Computed values

DFT-PBEsol gives Zn2CdSSe2 [P1] a harmonic average of the effective mass of holes over crystal directions of 0.272 m_e and a mixing energy relative to Cd3SSe2 and Zn3SSe2 in the R3 structure of 8.010 meV atom⁻¹.

DFT-PBEsol predicts that the (110) facet of GaSnTe2 [P4/mmm] (film 15.2 angstroms in thickness) has a work function φ of 4.6 eV.